Simulation summary

According to GGA-PBEsol, Li2Mg2TlGaO6 (C2, no. 5) (+1.5% (001) biaxial strain) has a calculated band gap of 1.6 eV.